First-principles data

Calculations on a single W adatom on Al(111) with Cu in a quarter of its top layer with r2SCAN+rVV10 (remark: not checked against measurements; the adatom is metastable, as it's lower once it enters or rearranges the surface; it may sink or react before it hops; a lower route may have been missed; the added element's arrangement is assumed) yield a barrier for exchange with a surface atom of 0.252 eV.